monoclinic AsIn4PSb2 (Pm, No. 6), [100] axis strained uniaxially by -1%; PBE; longest In bond length in the first coordination shell: 2.872 angstrom; mean lateral strain ε_lat: 0.345 %
rhombohedral AlAsPSb (R3m, No. 160); PBE; electronic DOS in a window of about ±0.2 eV centered on the Fermi energy: 0.056 states/eV per atom
1T-SSeTi; rev-vdW-DF2; mass density: 4.358 g/cm3; average nearest-neighbor distance: 2.460 angstrom; a: 3.450 angstrom; lattice constant c: 5.874 angstrom; average distance from the Ti site to its 6 nearest neighbors: 2.487 angstrom
orthorhombic GeO4Sn (Cmmm, No. 65); GW (G0W0@PBE); calculated minimum direct energy gap: 2.092 eV
tetragonal CMo2NTi2 (I-4m2, No. 119), pressurized to 12 GPa; PBE; volume per atom: 12 Å³ per atom
orthorhombic PtNiS2 (platinum nickel sulfide) (Pmmm, No. 47), -1.5% (001) biaxial strain; PBE; electronic DOS in a window of about ±0.2 eV centered on the Fermi energy: 0.236 states/eV per atom; strain energy: 3.820 meV per atom; average in-plane normal stress (+ tensile, − compressive): -2.270 GPa
orthorhombic intermetallic CoPtPdZn (Pmm2, No. 25); optB88-vdW; net magnetization: 0.6 μ_B/atom
hexagonal intermetallic YHf2Zr (P-6m2, No. 187), pressurized to 1.5 GPa; vdW-DF-C09; electronic DOS in a window of about ±0.2 eV centered on the Fermi energy: 0.897 states/eV per atom; mean Fermi velocity ⟨v_F⟩: 2.724 10⁵ m/s
Ti2NbTa2C5 (R3m), +0.5% biaxial strain in the (10-10) plane; PBE; electronic DOS in a window of about ±0.2 eV centered on the Fermi energy: 0.312 states/eV per atom; strain energy: 0.989 meV per atom; average in-plane normal stress (+ tensile, − compressive): 3.037 GPa
rhombohedral AsClCuIn (R3m, No. 160); MACE-MPA-0 (machine-learned potential); E_form: -0.3 eV per atom
Sb2S2Te (I41md); PBE (remark: doubtful: it relaxed to a cell whose proportions differ from the given one's by over 8%); calculated minimum direct energy gap: 1.735 eV
trigonal Mg2ZnO3 (magnesium zinc oxide) (P-3m1, No. 164), [0001] axis strained uniaxially by +3%; HSE06@PBE; calculated minimum direct energy gap: 4.536 eV
ScGaAs2 (P3m1); PW91; volume per atom: 26 Å³ per atom
tetragonal intermetallic Co3Cu (I4/mmm, No. 139); PET-OMat-S (machine-learned potential); E_form: 0.1 eV per atom
Pb2ZrTiO6 (Pmm2), -2.4% biaxial strain in the (010) plane; r2SCAN+rVV10 (remark: doubtful); hole effective mass m_h* harmonically averaged over directions: 0.535 m_e
trigonal Ga3AlIn2N6 (gallium aluminum indium nitride) (P31m, No. 157), [1-100] axis strained uniaxially by -3%; PBEsol; calculated minimum direct energy gap: 1.121 eV